Relaxed structures from a DFT study of an N vacancy near the interface of SiO2 on GaN(1-100)

They can include metastable forms and reference structures, such as a clean host or a free molecule. Learned potentials proposed many of the starting structures, and made any amorphous part.

A periodic cell (Ga80H4N79O70Si35, charge -3), relaxed in HSE06:
268
Lattice="12.7344 0 0 0 10.3688 0 -0.7418 0.9081 25.2844" pbc="T T T"
N 10.898 4.708 0.41
Ga 10.91 2.733 0.603
N 4.58 4.842 0.632
Ga 1.395 8.047 0.624
N 10.856 9.894 0.643
N 1.471 10.04 0.604
Ga 1.409 2.796 0.702
N 7.72 4.616 0.694
N 1.4 4.749 0.67
Ga 10.936 7.937 0.662
Ga 7.742 8.022 0.702
Ga 4.599 2.883 0.815
Ga 4.554 8.06 0.819
N 4.628 10.017 0.827
Ga 7.738 2.701 0.943
N 7.702 9.994 0.9
Ga 12.525 0.239 1.517
Ga 12.49 5.422 1.49
N 12.514 2.188 1.569
Ga 9.344 5.366 1.558
Ga 2.969 5.478 1.611
N 9.344 7.315 1.617
N 12.551 7.377 1.585
Ga 9.352 0.215 1.731
Ga 2.993 0.283 1.709
N 2.989 2.233 1.679
N 9.408 2.159 1.716
Ga 6.177 5.429 1.663
N 2.923 7.422 1.67
N 6.165 7.373 1.679
Ga 6.153 0.271 1.846
N 6.121 2.209 1.824
N 12.508 4.777 3.34
Ga 12.515 2.815 3.429
N 2.975 4.801 3.424
N 9.354 4.77 3.405
Ga 12.535 7.997 3.44
N 12.531 9.962 3.368
Ga 2.971 2.845 3.517
Ga 9.376 2.818 3.527
N 6.163 4.795 3.475
Ga 2.944 8.014 3.518
Ga 6.162 7.995 3.535
Ga 9.353 7.965 3.475
N 9.354 9.924 3.514
N 2.97 9.972 3.494
Ga 6.154 2.848 3.613
N 6.153 9.944 3.6
Ga 1.357 0.233 4.392
Ga 10.966 0.212 4.395
N 1.361 2.188 4.359
N 4.546 2.188 4.437
N 7.779 2.178 4.429
N 10.961 2.168 4.393
Ga 1.356 5.412 4.365
Ga 4.554 5.432 4.405
Ga 7.774 5.413 4.398
Ga 10.953 5.407 4.365
N 1.358 7.364 4.4
N 4.547 7.377 4.407
N 7.766 7.358 4.408
N 10.955 7.357 4.37
Ga 4.543 0.236 4.473
Ga 7.773 0.219 4.462
Ga 1.369 2.805 6.232
Ga 10.947 2.817 6.245
N 1.369 4.758 6.176
N 4.578 4.774 6.197
N 7.77 4.77 6.209
N 10.943 4.768 6.183
Ga 10.958 7.981 6.244
N 1.368 9.937 6.202
N 10.948 9.938 6.207
Ga 4.552 2.827 6.28
Ga 7.769 2.819 6.276
Ga 1.372 7.979 6.272
Ga 4.543 7.989 6.282
Ga 7.757 7.992 6.272
N 4.551 9.94 6.26
N 7.76 9.944 6.261
N 2.962 2.145 7.103
N 6.168 2.174 7.143
N 12.515 2.154 7.117
N 9.361 7.353 7.144
N 9.355 2.172 7.161
Ga -0.191 5.38 7.21
Ga 2.955 5.385 7.174
Ga 6.163 5.4 7.156
Ga 9.367 5.397 7.161
N -0.211 7.336 7.166
N 2.961 7.342 7.172
N 6.152 7.355 7.157
Ga -0.203 10.574 7.173
Ga 2.948 10.568 7.184
Ga 6.149 10.586 7.169
Ga 9.365 10.586 7.162
N 3.034 4.721 8.915
Ga -0.199 2.816 8.979
Ga 2.952 2.82 8.958
Ga 6.158 2.831 8.993
Ga 9.349 2.825 9.021
N -0.238 4.736 8.993
N 6.199 4.775 8.967
N 9.343 4.768 8.974
Ga 6.13 7.983 9.024
Ga 9.368 7.991 8.998
N -0.231 9.894 8.963
N 2.976 9.878 8.971
N 6.152 9.936 8.968
N 9.342 9.95 8.973
Ga -0.181 7.934 9.058
Ga 2.929 7.915 9.085
N 1.377 2.004 9.726
N 4.577 2.135 9.836
N 7.739 2.197 9.94
N 10.928 2.166 9.902
Ga 4.534 5.389 9.877
Ga 7.773 5.385 9.935
N 7.761 7.345 9.867
N 10.925 7.342 9.946
Ga 1.38 10.465 9.925
Ga 4.542 10.556 9.897
Ga 7.732 10.611 9.867
Ga 10.952 10.587 9.891
Ga 10.957 5.375 9.958
N 1.36 7.354 10.025
N 4.565 7.359 9.995
Ga 1.305 5.324 10.579
Ga 1.396 2.943 11.433
Ga 4.543 2.831 11.633
Ga 10.947 2.846 11.74
N 4.691 4.747 11.658
Ga 7.772 8.027 11.658
N 4.549 9.961 11.716
N 7.715 9.973 11.661
N 10.938 9.956 11.7
Ga 7.707 2.842 11.81
N 7.788 4.777 11.791
N 10.772 4.762 11.781
Ga 10.951 8.015 11.769
N 1.389 9.844 11.758
Ga 4.58 8.033 11.878
Ga 1.398 7.855 12.002
N 2.927 2.191 12.435
Ga 2.972 5.57 12.38
N -0.159 2.12 12.53
Ga -0.216 5.455 12.523
N 9.33 2.136 12.612
Ga 6.168 5.378 12.646
N 6.27 7.337 12.648
Ga 9.329 10.586 12.558
N 6.092 2.141 12.742
N 9.315 7.436 12.676
Ga -0.18 10.53 12.665
Ga 2.937 10.592 12.694
Ga 6.13 10.554 12.659
Ga 9.326 5.444 12.808
N -0.342 7.448 12.959
N 3.228 7.511 13.216
H 9.382 2.41 13.591
O 2.734 4.545 13.862
Si 2.829 2.969 13.993
Si 0.028 2.84 14.099
O -0.23 4.407 14.065
O 6.084 4.434 14.208
O 6.119 9.556 14.194
O 9.153 9.809 14.171
H 2.915 10.346 14.2
Si 5.722 2.889 14.309
Si 6.401 7.986 14.278
Si 9.223 8.216 14.264
O -0.284 9.732 14.325
Si 12.107 8.179 14.52
O 9.424 5.077 14.616
O 1.482 2.416 14.711
O 4.194 2.555 14.756
Si 3.71 7.527 14.897
O 7.853 7.648 14.935
O 11.642 2.06 14.996
O 10.582 7.838 15.027
O 5.288 7.129 15.068
O 6.528 2.165 15.495
O 0.162 7.484 15.762
O 3.724 8.951 15.752
O 2.924 6.477 15.872
Si 9.34 4.745 16.165
Si 11.39 2.379 16.535
O 7.902 4.12 16.533
O 10.408 3.625 16.646
Si 7.227 2.711 16.82
O 8.212 1.488 17.136
O 10.778 1.106 17.338
O 0.052 2.749 17.253
O 9.546 5.905 17.283
Si 3.908 9.19 17.33
Si 0.099 7.627 17.364
Si 2.802 6.463 17.478
O 0.387 9.196 17.655
O 2.809 10.326 17.715
O 1.253 6.63 17.924
O 3.622 7.75 18.036
Si 9.379 1.118 18.137
O 6.311 2.973 18.116
O 5.29 9.661 18.066
O 3.42 5.147 18.197
O 11.488 7.291 18.186
Si 1.444 10.026 18.52
Si 10.113 6.573 18.619
Si 0.432 2.543 18.795
O 9.086 10.063 18.776
O 0.817 1.012 19.089
O 1.638 3.505 19.138
O 8.956 7.561 19.163
O 9.426 2.248 19.303
O 4.143 2.848 19.401
Si 3.097 4.065 19.352
Si 5.724 2.592 19.548
Si 5.638 9.883 19.646
O 11.949 2.985 19.744
O 1.841 9.071 19.738
Si 8.589 8.966 19.828
O 6.011 1.058 19.911
O 10.427 5.645 19.942
O 6.98 9.055 20.066
Si 10.6 2.427 20.399
O 4.343 9.558 20.588
O 6.37 3.454 20.765
O 3.127 4.693 20.835
O 3.293 7.248 20.936
Si 2.928 8.798 20.871
O 10.925 0.962 20.963
O 8.156 5.357 21.162
O 5.473 5.857 21.24
O 9.45 9.163 21.202
Si 9.758 5.109 21.319
O 10.077 3.524 21.458
Si 3.874 5.907 21.546
Si 6.684 4.821 21.555
O 12.077 9.024 21.778
Si 10.74 9.96 21.79
O 2.081 9.161 22.188
O 10.343 5.773 22.71
Si 0.593 9.31 22.808
O 3.484 5.807 23.122
O 0.329 10.895 23.126
O 6.7 4.696 23.172
O 10.538 10.454 23.305
O 8.218 11.052 23.827
O 2.638 0.914 23.851
O 8.272 6.612 23.939
O 5.433 11.088 23.89
Si 9.877 6.471 24.113
O 5.633 6.827 24.128
O 0.542 8.447 24.162
Si 9.749 1.045 24.297
Si 1.106 1.302 24.281
Si 6.904 5.866 24.263
O 10.088 2.608 24.365
O 0.793 2.862 24.372
Si 4.046 6.63 24.386
O 10.431 7.934 24.368
Si 4.039 1.313 24.515
O 4.085 2.906 24.549
O 3.491 8.11 24.526
H 7.039 8.745 24.468
Si 6.868 1.178 24.551
O 6.961 2.749 24.656
H 0.688 5.993 24.991

A periodic cell (Ga160H8N159O140Si70, charge +3), relaxed in HSE06:
537
Lattice="12.7344 10.3688 0 -12.7344 10.3688 0 -0.7418 0.9081 25.2844" pbc="T T T"
N -1.84 4.699 0.434
N -1.845 15.056 0.413
Ga -1.828 2.724 0.598
N 4.57 4.823 0.642
Ga 1.388 8.04 0.601
N -1.876 9.882 0.63
N -11.272 10.034 0.607
N 1.465 10.029 0.606
Ga -1.828 13.083 0.58
N 4.575 15.2 0.634
Ga -1.796 18.292 0.631
Ga 1.398 18.412 0.6
Ga 1.406 2.791 0.693
N -5.021 4.605 0.706
N 1.394 4.743 0.683
Ga -1.801 7.932 0.658
Ga -4.993 8.01 0.7
Ga 7.735 8.014 0.694
N 10.852 9.881 0.659
Ga 1.407 13.159 0.686
N -5.025 14.984 0.712
N 1.4 15.111 0.668
Ga 4.544 8.043 0.791
Ga -8.18 8.052 0.803
N -8.111 10.006 0.837
N 4.619 9.999 0.825
Ga -8.14 13.237 0.807
Ga 4.593 13.243 0.8
N -5.035 9.976 0.911
N 7.696 9.982 0.907
Ga -5.002 13.064 0.933
Ga 7.731 13.06 0.938
Ga -0.214 0.234 1.493
Ga -3.398 5.359 1.544
Ga -0.253 5.422 1.473
Ga -0.213 10.602 1.486
Ga -3.392 15.728 1.536
Ga -0.251 15.787 1.452
N -0.222 2.185 1.583
Ga -6.563 5.421 1.648
Ga 2.968 5.475 1.595
N -3.388 7.307 1.638
N -0.184 7.372 1.601
N -0.223 12.55 1.571
Ga 2.971 15.846 1.588
N -3.389 17.677 1.617
N -0.182 17.74 1.581
Ga 6.166 5.423 1.65
N -6.572 7.363 1.692
N 2.915 7.415 1.679
N 6.151 7.364 1.687
Ga -9.747 10.645 1.69
Ga -3.382 10.575 1.709
Ga 2.987 10.645 1.687
Ga 9.345 10.576 1.719
N -3.329 12.519 1.72
N 9.404 12.521 1.727
N -9.752 12.596 1.693
N 2.984 12.595 1.688
N 2.922 17.788 1.675
Ga -6.582 10.631 1.835
Ga 6.143 10.63 1.829
N -6.617 12.57 1.836
N 6.113 12.568 1.835
N -0.221 15.153 3.341
Ga -0.219 2.82 3.414
N -3.38 4.773 3.427
N -0.222 4.785 3.366
N 2.976 4.808 3.448
Ga -0.197 8.007 3.426
Ga 9.357 7.969 3.449
N -0.201 9.969 3.379
Ga -0.219 13.19 3.404
N -3.379 15.142 3.416
N 2.98 15.178 3.434
Ga -0.197 18.373 3.409
N -0.2 20.34 3.38
Ga -3.361 2.82 3.514
Ga 2.975 2.85 3.502
Ga -9.785 8.023 3.495
Ga -6.567 7.997 3.519
Ga -3.377 7.971 3.465
Ga 2.944 8.025 3.499
Ga 6.16 8 3.515
N -3.372 9.928 3.524
N 9.354 9.928 3.526
N -9.761 9.982 3.506
N 2.97 9.979 3.505
Ga -3.354 13.188 3.508
Ga 2.973 13.222 3.498
N -6.577 15.169 3.499
N 6.163 15.169 3.499
N -6.574 9.947 3.615
N 6.15 9.948 3.612
Ga -6.575 13.219 3.601
Ga 6.154 13.22 3.602
Ga -1.787 5.421 4.338
Ga 1.359 5.429 4.334
Ga -1.778 15.787 4.326
Ga 1.359 15.797 4.324
N -1.769 2.181 4.413
N 1.363 2.207 4.389
Ga -4.959 5.423 4.388
Ga 4.558 5.444 4.389
N -8.186 7.389 4.426
N -4.962 7.367 4.43
N -1.768 7.368 4.405
N 1.362 7.378 4.432
N 4.541 7.387 4.435
N 7.767 7.367 4.415
Ga -11.375 10.616 4.362
Ga -8.183 10.614 4.449
Ga -4.952 10.597 4.446
Ga -1.764 10.593 4.374
Ga 1.357 10.62 4.364
Ga 7.774 10.598 4.444
Ga 10.966 10.59 4.367
N -1.766 12.548 4.41
N -4.95 12.557 4.449
N 1.362 12.573 4.38
Ga -4.956 15.792 4.377
Ga 4.555 15.812 4.391
N -1.772 17.738 4.379
N 1.361 17.75 4.41
Ga 4.543 10.618 4.451
N -8.188 12.571 4.462
N 4.543 12.571 4.461
N 7.781 12.558 4.453
Ga -1.794 2.827 6.224
Ga 1.374 2.83 6.213
N -4.956 4.794 6.245
N -1.793 4.787 6.213
N 1.378 4.793 6.22
N 4.58 4.794 6.247
Ga -1.775 8.017 6.233
Ga 7.771 8.018 6.239
N -11.354 9.98 6.219
N -1.771 9.966 6.234
N 1.377 9.975 6.223
N 10.956 9.969 6.22
Ga -1.782 13.202 6.226
Ga 1.372 13.21 6.207
N -4.959 15.16 6.23
N -1.78 15.158 6.186
N 1.378 15.165 6.186
N 4.573 15.171 6.238
Ga -1.77 18.381 6.21
Ga 1.382 18.388 6.235
Ga -8.173 8.022 6.256
Ga -4.965 8.016 6.254
Ga 1.381 8.026 6.253
Ga 4.56 8.028 6.261
N -8.17 9.975 6.277
N -4.959 9.967 6.282
N 4.551 9.973 6.282
N 7.767 9.969 6.278
Ga -8.16 13.205 6.265
Ga -4.95 13.204 6.26
Ga 4.562 13.219 6.265
Ga 7.774 13.208 6.266
Ga -6.561 5.439 7.141
Ga -0.225 5.434 7.108
Ga 2.989 5.438 7.097
Ga -9.767 10.607 7.144
Ga 9.371 10.614 7.147
N 2.96 12.573 7.149
Ga -6.545 15.807 7.138
Ga -3.353 15.799 7.124
Ga -0.202 15.799 7.125
Ga 2.963 15.808 7.12
N -3.358 17.752 7.146
Ga -0.203 20.973 7.135
N -0.211 2.199 7.158
Ga -3.371 5.432 7.161
N -6.573 7.39 7.174
N -3.355 7.382 7.175
N -0.184 7.376 7.234
N 2.96 7.381 7.232
N 6.159 7.386 7.169
Ga -6.566 10.612 7.159
Ga -3.359 10.614 7.157
Ga -0.195 10.617 7.152
Ga 2.955 10.624 7.155
Ga 6.161 10.621 7.15
N -9.769 12.571 7.155
N -6.555 12.573 7.171
N -3.366 12.567 7.187
N -0.204 12.567 7.158
N 6.172 12.576 7.168
N 9.367 12.574 7.195
N -0.19 17.753 7.191
N 2.965 17.761 7.196
Ga -0.238 2.82 8.964
N -3.35 4.805 9.028
N -0.209 4.787 9.035
N 2.999 4.784 9.014
Ga -6.575 8.03 9.001
Ga -3.363 8.039 8.991
Ga 6.178 8.044 8.987
N -9.74 9.97 8.988
N -6.571 9.983 8.996
N -3.368 9.99 9.006
N -0.189 9.974 9.005
N 2.966 9.981 9.003
N 6.157 9.987 8.984
N 9.368 9.992 8.991
Ga -9.736 13.182 8.963
Ga -6.535 13.222 8.983
Ga -3.372 13.217 9.013
Ga -0.206 13.222 8.972
Ga 2.972 13.229 8.959
Ga 6.177 13.233 8.983
Ga 9.349 13.22 9.021
N -6.542 15.179 8.997
N -3.346 15.165 8.967
N -0.198 15.179 8.98
N 2.971 15.186 8.964
N 6.188 15.184 8.99
Ga -3.343 18.402 8.963
Ga -0.18 18.374 9.031
Ga 2.985 18.384 9.04
N -0.211 20.331 8.98
Ga -0.199 8.048 9.062
Ga 3.001 8.058 9.063
Ga 1.399 5.553 9.6
N 1.373 2.151 9.805
Ga -4.962 5.434 9.929
Ga 4.619 5.477 9.88
N -4.956 7.388 9.882
N 7.787 7.386 9.853
Ga -11.342 10.483 9.876
Ga -8.156 10.593 9.919
Ga -4.984 10.649 9.885
Ga -1.778 10.636 9.912
Ga 1.392 10.606 9.939
Ga 4.569 10.639 9.892
Ga 10.953 10.614 9.91
Ga 7.751 10.651 9.863
N -8.141 12.571 9.88
N -1.784 12.587 9.94
N 1.385 12.56 9.861
N 4.578 12.586 9.866
Ga -4.91 15.803 9.888
Ga -1.782 15.793 9.933
Ga 1.388 15.846 9.891
Ga 4.573 15.824 9.867
N -1.773 17.749 9.943
N -1.785 2.221 9.968
Ga -1.799 5.449 9.989
N -8.164 7.409 9.987
N -1.769 7.388 9.984
N 4.576 7.412 9.999
N -4.981 12.604 9.972
N 7.753 12.605 9.956
N 1.423 7.357 10.14
N 1.415 17.805 10.076
Ga 1.351 2.301 11.62
Ga 7.828 8.083 11.627
Ga 1.397 13.266 11.63
N 4.673 4.828 11.723
Ga -4.969 8.086 11.658
N -5.012 10.035 11.701
N -1.773 9.986 11.741
N 4.556 10.025 11.72
N 7.739 10.019 11.669
N 10.954 9.966 11.731
Ga -8.127 13.213 11.663
Ga 4.564 13.237 11.668
N -4.844 15.176 11.731
N 1.385 15.224 11.697
N 4.571 15.193 11.671
Ga -1.808 2.866 11.793
N -4.963 4.798 11.789
Ga -8.136 8.032 11.849
Ga -1.798 8.058 11.787
Ga 4.659 8.132 11.82
N 1.393 9.927 11.767
N -11.334 10.003 11.778
N -8.167 9.981 11.756
Ga -4.991 13.244 11.826
Ga -1.77 13.245 11.768
Ga 7.713 13.223 11.811
N -1.79 15.187 11.788
Ga -1.761 18.374 11.762
N -1.814 4.823 11.862
Ga 1.428 18.391 12.009
Ga 1.409 8.033 12.056
N -9.744 12.537 12.484
N 2.962 12.61 12.518
N -6.471 7.363 12.628
N 6.294 7.403 12.597
Ga -3.396 10.627 12.607
Ga 9.329 10.609 12.594
N -0.14 12.547 12.601
Ga -6.394 15.845 12.586
Ga 2.993 15.796 12.639
N -0.185 2.148 12.678
N -3.417 7.463 12.669
Ga -6.579 10.603 12.726
Ga -0.187 10.597 12.694
Ga 2.976 10.647 12.72
Ga 6.16 10.598 12.67
N 6.107 12.545 12.732
N 9.342 12.545 12.658
N -3.377 12.555 12.65
Ga -0.18 15.754 12.729
Ga 6.131 15.774 12.658
N -3.389 17.815 12.65
Ga -0.239 20.855 12.748
Ga -3.496 5.489 12.821
Ga 3.384 5.636 12.791
Ga -9.705 10.548 12.788
N -6.658 12.604 12.823
Ga -3.325 15.83 12.819
N -0.225 17.709 12.887
N -0.247 7.345 12.98
O 2.012 4.518 13.118
N 3.173 7.469 13.145
N 3.106 17.757 13.095
Ga -0.591 5.49 13.154
H -3.322 12.835 13.63
H 9.349 12.809 13.644
Si 2.688 3.166 13.848
O 2.902 14.83 14.134
O -6.647 9.566 14.22
O 6.1 9.577 14.182
O -3.577 9.818 14.198
O 9.198 9.801 14.188
H 2.902 10.266 14.191
Si 0.05 13.167 14.238
Si 2.904 13.248 14.164
O -0.143 14.747 14.234
O 6 14.806 14.181
O -6.329 14.957 14.156
Si 0 2.75 14.323
Si -6.369 7.994 14.279
Si 6.416 8.019 14.255
Si -3.528 8.229 14.28
O -0.197 9.676 14.278
H -9.829 10.36 14.29
Si 5.769 13.239 14.345
Si -7.001 13.533 14.332
Si -3.482 18.577 14.256
O -0.147 19.946 14.302
O -0.404 4.294 14.435
O -8.624 13.89 14.465
Si -0.551 18.412 14.52
O -3.3 5.143 14.595
Si -0.586 8.17 14.579
O -3.207 15.441 14.59
O 1.553 2.553 14.786
O 1.514 12.685 14.773
O 4.285 12.739 14.813
O -7.526 7.085 14.941
O 5.249 7.123 14.937
O -4.908 7.644 14.911
Si 3.689 7.56 14.943
O 7.859 7.644 14.887
Si 3.624 17.826 14.896
O -2.102 18.142 14.936
O -2.129 7.82 14.96
O -1.118 12.358 14.998
O -0.931 1.749 15.135
O 6.689 12.578 15.458
O -9.083 8.893 15.672
O 3.698 8.961 15.737
O -6.665 12.71 15.654
O 0.184 17.681 15.735
O 2.919 6.392 15.767
O 0.165 7.414 15.772
O 2.853 16.778 15.837
Si -3.416 4.671 16.142
Si -3.381 15.058 16.147
O -2.547 3.322 16.282
O -4.795 14.313 16.31
Si -1.477 2.19 16.597
O -4.901 4.221 16.559
Si -1.409 12.654 16.562
O -2.256 14.002 16.629
Si -5.628 13.078 16.863
Si 7.198 13.149 16.885
O -4.749 11.754 17.069
O -2.165 11.393 17.208
O -2.947 5.704 17.279
Si -8.894 9.129 17.287
O 10.637 11.278 17.33
O 8.127 11.928 17.307
O 0.021 12.88 17.253
O -3.345 16.206 17.281
O -0.238 2.81 17.403
Si 2.814 6.364 17.435
Si 0.114 7.572 17.41
Si 3.898 9.164 17.362
Si 0.062 17.861 17.36
Si 2.761 16.731 17.472
O 0.415 9.142 17.619
O -10.016 10.249 17.617
O 0.342 19.433 17.593
O 2.79 10.279 17.723
O 1.271 6.534 17.866
O 3.641 7.66 17.923
O 1.216 16.878 17.92
O -9.152 7.672 17.955
O -7.502 9.607 17.971
O 3.443 5.042 18.09
O 5.286 9.595 18.068
Si -3.537 11.402 18.065
O 6.158 13.412 18.072
O 3.382 15.409 18.149
O -1.322 17.523 18.081
O -1.223 7.258 18.222
O -6.323 13.505 18.237
Si 9.317 11.484 18.254
Si -11.36 9.931 18.466
Si -2.579 6.482 18.645
Si 1.439 9.955 18.559
Si -2.715 16.893 18.604
O -3.765 9.967 18.688
Si 0.391 12.801 18.823
Si 0.398 2.485 18.856
O 1.722 3.337 18.955
O 8.946 10.134 18.967
O -12.037 11.283 18.969
O -3.796 7.458 19.052
O 1.579 13.801 19.113
O -3.809 17.962 19.11
O 0.803 11.283 19.172
O -3.42 12.553 19.201
Si 3.107 4.009 19.314
O 9.618 12.716 19.257
Si 3.033 14.378 19.364
Si 5.678 12.954 19.543
O -8.522 13.23 19.475
O 4.085 13.169 19.477
Si -7.119 9.832 19.559
Si -6.946 12.938 19.613
O 1.862 8.919 19.694
Si 5.621 9.868 19.663
O -0.887 13.263 19.666
O 1.82 19.372 19.681
Si -4.202 8.851 19.756
O -6.669 11.368 19.754
O 6.034 11.415 19.822
Si 8.523 8.92 19.916
O -2.388 15.984 19.921
O -0.623 2.918 20.01
O -2.286 5.595 19.981
O -5.817 8.938 19.974
O 6.909 8.989 20.138
Si -2.252 12.726 20.323
Si -2.071 2.407 20.496
O -8.434 9.589 20.491
O 4.285 9.619 20.563
O 2.974 4.751 20.734
O 6.384 13.788 20.742
Si -9.822 8.798 20.834
O 3.038 15.096 20.799
Si 2.922 8.784 20.893
O -1.939 11.259 20.881
O -6.302 13.661 20.907
O 3.33 17.635 20.932
O 3.395 7.271 21.008
O 10.816 11.263 20.992
O -3.327 9.056 21.121
O -4.579 5.328 21.166
O -4.635 15.7 21.162
O -7.326 16.038 21.218
O 5.446 16.162 21.221
O 9.417 9.046 21.274
Si -3.038 15.426 21.304
Si -2.983 5.072 21.358
O -2.75 13.831 21.383
O -2.663 3.492 21.523
Si 3.828 5.845 21.539
Si 6.676 15.156 21.547
Si 3.851 16.262 21.528
Si -6.066 15.097 21.602
O -0.701 9.008 21.75
Si -2.069 9.899 21.735
O -0.673 19.364 21.781
Si -2.036 20.257 21.828
O -10.67 9.19 22.138
O 2.022 9.176 22.157
O -2.394 5.756 22.734
O -2.442 16.07 22.703
Si 0.536 9.304 22.791
Si 0.586 19.676 22.789
O 3.458 5.732 23.123
O -12.425 10.89 23.119
O 0.281 10.886 23.133
O 3.474 16.16 23.11
O -2.253 10.414 23.249
O -6.03 15.052 23.22
O 6.697 15.051 23.171
O 10.532 10.396 23.347
O -4.534 11.029 23.832
O 8.215 11.037 23.837
O 2.622 11.255 23.849
O -7.313 11.058 23.9
O 5.426 11.067 23.893
O -10.109 11.258 23.861
O -4.465 6.603 23.969
O -4.472 16.999 23.971
Si -2.861 6.462 24.121
O -7.107 6.815 24.142
O 5.605 6.814 24.134
Si -2.867 16.81 24.093
O 0.564 18.813 24.149
O 0.51 8.438 24.151
Si -5.838 5.852 24.258
Si -2.996 11.39 24.263
Si 9.746 11.395 24.3
Si -11.64 11.662 24.267
Si 1.091 11.657 24.264
Si -5.841 16.246 24.273
O -2.637 2.586 24.38
O 0.791 2.855 24.378
Si 4.017 6.59 24.367
O -2.295 7.917 24.387
O -2.645 12.95 24.355
O 0.792 13.219 24.373
Si 4.036 16.985 24.367
O -2.271 18.255 24.366
O -9.26 8.092 24.529
O 3.439 8.062 24.527
H -5.687 8.718 24.473
H 7.013 8.728 24.465
Si -5.88 11.526 24.55
Si 6.859 11.533 24.545
Si -8.705 11.663 24.509
Si 4.026 11.663 24.499
O 4.075 13.255 24.55
O -8.657 13.255 24.554
O -5.788 13.095 24.668
O 6.952 13.104 24.663
H 0.683 5.984 25.001
H 0.695 16.348 24.985
